DFT-r2SCAN predicts that a (11-20)-oriented Al3P2As surface (No. 156) (9.8 Å slab) has an electron affinity (EA) of 4.64 eV.
PET-OMat-S (machine-learned potential) predicts that a (010)-oriented Ni2Cu3Al5 surface (No. 8) (8.0 Å slab) has a surface energy per unit area of 1.53 J/m2.
PBE+D3(BJ) predicts that a (100)-oriented ordered In0.5Ga0.5P surface (No. 31) (10.0 Å slab) has an electron affinity (EA) of 4.16 eV.
PBE0 predicts that a N_{P} center in ordered InSb0.25P0.75 (No. 215) (1 out of 12) (remark: doubtful: the run may have ended in a false, metastable or unconverged electronic or spin state) has a computed E_LUMO − E_HOMO of 0.157 eV.
DFT-PBEsol predicts that a (110)-oriented MoN surface (No. 139) (6.0 Å slab) (remark: doubtful) has a near-Fermi-level density of states (DOS, window half-width ≈ 0.2 eV) of 0.289 states/eV per atom.
DFT-PBEsol gives a Se_{P} center in ordered AlP0.5As0.5 (No. 160) (1 out of 7) a unit cell dimension a of 3.947 Å, a c of 19.35 Å, an average of the 4 shortest interatomic distances from the doping site of 2.547 Å and an atomic volume change ΔΩ/Ω_0 of 0.456 %.
DFT-PBEsol gives GdGaO3 (C2/m) (remark: without LO-TO splitting) a highest optical phonon frequency at Γ of 648 cm-1.
PET-OMat-S (machine-learned potential) gives K2LiAs (Cmcm) a modulus of rigidity (Hill average) of 8.21 GPa and a Young's modulus E in the Hill approximation of 21.02 GPa.
SevenNet-0 (machine-learned potential) gives the (010) surface of NaAgH2F4 (C2/m) (3.5 Å film) a surface energy per unit area of 0.17 J/m2.
MACE-MPA-0 (machine-learned potential) predicts that BaSrTiNbO6 (No. 47) has an E_f of -3.09 eV atom⁻¹.
HSE06@PBE gives HfSnSiGeO8 (Imm2) a computed bandgap of 3.81 eV.
DFT-r2SCAN gives CoSb3 (No. 204) a unit cell dimension a of 9.051 Å. In the lab, it shows a = 9.037 Å (skutterudite, 298 K).
DFT-PBE predicts that zinc-blende CdS (No. 216) has a unit cell dimension a of 5.932 Å, a volumetric mass density of 4.596 g/cm^3, an avg. NN distance r_NN of 2.569 Å and a mean S–neighbor distance (4 nearest neighbors) of 2.569 Å. In the lab, it shows a = 5.83 Å (cF8) and a density of 4.82 g/cm³ (cubic).
rigid-ion Morse (force field) gives the (010) surface of MgZnO2 (Pmc21) (11.2 Å film) a surface energy per unit area of 1.22 J/m2.
DFT-PBEsol predicts that a neutral Va_{Mo} center in HfMoPb2S4 (No. 187) (pure-element reservoirs, 32-atom supercell) has a defect formation enthalpy ΔH_f of 3.79 eV.
DFT-PBE predicts that a (101)-oriented Ta2Si surface (No. 140) (9.8 Å slab) has a WF of 3.99 eV.
HSE06@PBE predicts that a (100)-oriented SiGeN2O surface (No. 4) (19.1 Å slab) has an electron affinity (EA) of 2.98 eV.
DFT-PBE predicts that a (10-10)-oriented Ta2NbC3 surface (No. 164) (5.4 Å slab) has a near-Fermi-level density of states (DOS, window half-width ≈ 0.2 eV) of 0.355 states/eV per atom.
DFT-PBE gives a (11-20)-oriented In3Al2P3As2 surface (No. 160) (6.2 Å slab) a surface energy per unit area of 0.62 J/m2.
DFT-PBEsol predicts that a (11-20)-oriented Li2TaNbO6 surface (No. 148) (7.8 Å slab) (remark: doubtful: it includes the strain energy of another functional's geometry) has a surface energy per unit area of 1.37 J/m2.
HSE06@PBE gives a (10-10)-oriented KAlMo2O8 surface (No. 164) (9.7 Å slab) a computed direct band gap of 2.207 eV.
PBE0@PBE predicts that a (010)-oriented YF3 surface (No. 62) (6.9 Å slab) has an electron affinity (EA) of 1.21 eV.
HSE06@PBE gives a (001) film of GeO2 (about 7 Å thick, with hafnium in place of the outermost germanium) an electron affinity (EA) of 2.12 eV.
DFT-PBEsol predicts that a neutral Va_{N} center (next to 2 Ge and 1 Si) in ordered Ge1.5Si1.5N4 (No. 146) (pure-element reservoirs, 28-atom supercell) (remark: doubtful) has a defect formation enthalpy ΔH_f of 3.41 eV.